DFT results

Ti$_4$RuB$_2$As (I4/mcm, #140) | r²SCAN | net magnetic moment μ 0.00 μB per atom
NaCrF$_6$ (R$\bar{3}$, #148) | r2SCAN+U fit to orders, mean field | mean-field T$_C$ from exchange constants fitted to the energies of magnetic configurations 5 K
spinel CdIn2O4 (Fd-3m) | GGA-PBE | ρ 6.67 g cm⁻³ | formation energy with respect to competing phases -34 meV/atom | cohesive energy 3.99 eV atom⁻¹ [observed: density 6.92 g/cm³ (spinel, powder)]
KB2F7 (P21/c) | GW (G0W0 from r2SCAN) | theoretical band gap 13.91 eV
K3Fe4S6 (C2/m) | GGA-PBEsol | largest atomic magnetic moment 2.27 Bohr magnetons | magnetization 0.00 T | magnitude of the spin polarization at the Fermi level 0.0 % | energy advantage of parallel spin alignment over the best alternative arrangement -58 meV per magnetic atom
CaCu3Ti4O12 (Im-3) | r2SCAN+U | largest atomic magnetic moment 0.65 Bohr magnetons | magnetization 0.00 T | energy advantage of parallel spin alignment over the best alternative arrangement -5 meV per magnetic atom [observed: ordered moment 1 μB (perovskite-like, powder, for Cu, neutron diffraction)]
NaPbLuF$_6$ (P3, #143) | PBE0 | theoretical minimum direct band gap 6.95 eV | theoretical band gap including spin-orbit coupling 6.51 eV | ρ 7.18 g cm⁻³ | formation energy with respect to competing phases 22 meV/atom
TlFeF$_4$ (Ama2, #40) | GGA-PBE | ρ 3.64 g cm⁻³ | formation energy with respect to competing phases 17 meV/atom | cohesive energy 4.00 eV atom⁻¹
Sr$_3$SnSe$_4$ (Fmm2, #42) | r2SCAN+rVV10 | ρ 4.82 g cm⁻³ | formation energy with respect to competing phases 15 meV/atom | cohesive energy 4.41 eV atom⁻¹
V2Be3B (Cmcm) | r²SCAN | net magnetic moment μ 0.04 μB per atom
SrPbP2Se6 (P-1) | r2SCAN+rVV10 | ρ 5.23 g cm⁻³ | cohesive energy 3.61 eV atom⁻¹
CdCl2-type nickel chloride | r2SCAN+U+rVV10 fit to orders, Monte Carlo | Néel temperature from energy mapping 39 K [observed: Néel temperature 50 K (hexagonal magnetic-ion lattice)]
AgO$_2$ (Pa$\bar{3}$, #205) | GGA-PBE | net magnetic moment μ 0.00 μB per atom
Na$_3$(SO$_4$)Br (R3m, #160) | GGA-PBE | ΔE$_f$ -1.70 eV atom⁻¹
Br (bromine) (I4/mmm, #139) | r2SCAN+D3 | ΔE$_f$ 0.22 eV atom⁻¹
NaRhGeO$_4$ (Imma, #74) | the RPA on the volume (on PBEsol's orbitals) | RPA equilibrium volume 11.33 Å³ per atom
AgBr$_2$ (C2/c, #15) | HSEsol | ΔE$_f$ -0.24 eV atom⁻¹
NiBN (R3m, #160) | r²SCAN | ρ 6.07 g cm⁻³ | formation energy with respect to competing phases 172 meV/atom | cohesive energy 5.96 eV atom⁻¹ | density of states at the Fermi energy 0.37 per eV per atom
YZrO$_2$N (P6$_3$cm, #185) | HSE | theoretical minimum direct band gap 3.23 eV
NaWMoO6 (P4mm), temperature: 1200 | PET-MAD | mean CLTE, 300 K to 1200 K (MD, universal potential) 8.0 10⁻⁶/K | largest minus smallest linear CTE along the crystallographic axes (300 to 1200 K, molecular dynamics with a foundation potential) 2.2 10⁻⁶/K
SrPtSi$_3$ (I4mm, #107) | r2SCAN+rVV10 | ΔE$_f$ -0.70 eV atom⁻¹
Sc$_2$Zr$_3$Si$_4$ (P2$_1$/c, #14) | GGA-PBE | atomic volume 18.5 Å³ per atom
GdYZr3N5 (Cm) | r²SCAN | ρ 7.51 g cm⁻³ | formation energy with respect to competing phases 18 meV/atom | cohesive energy 6.83 eV atom⁻¹ | density of states at the Fermi energy 0.25 per eV per atom
MnCo (Pm$\bar{3}$m, #221), double counting: fixed, kelvin: 600 | PBEsol+DMFT at 600 K with a fixed double counting | smaller of the magnetic-ion shares of the valence and conduction band edge states in DMFT, taken as 0 when no gap exists or a wide band sets it 0.0 % | mean persistent Mn moment (DMFT) 3.2 Bohr magnetons
Tl2MnSnTe4 (I-42m) | r2SCAN+rVV10 | ρ 7.07 g cm⁻³ | formation energy with respect to competing phases -12 meV/atom | cohesive energy 3.09 eV atom⁻¹
Ta$_3$BN (Pnma, #62) | r²SCAN | ρ 15.07 g cm⁻³ | formation energy with respect to competing phases 34 meV/atom | cohesive energy 7.91 eV atom⁻¹ | density of states at the Fermi energy 0.36 per eV per atom
CsTlSnBr6 (F-43m) | HSEsol | theoretical band gap 2.33 eV
(ClO$_2$)ClO$_4$ (dichlorine hexoxide) (Cc, #9) | r2SCAN+D4 | atomic volume 15.8 Å³ per atom
TiV2I6 (P-31m) | r2SCAN+U+rVV10 | atomic volume 33.2 Å³ per atom
TeO$_2$ (tellurium dioxide) (P3$_1$21, #152) | r2SCANh | ΔE$_f$ -1.03 eV atom⁻¹ [observed: TeO2 (P41212): formation enthalpy -322.6 kJ/mol (298 K)]
C15 yttrium dialuminide | GGA-PBE | net magnetic moment μ 0.00 μB per atom
GaSCl (Pmn21) | GGA-PBE | atomic volume 30.0 Å³ per atom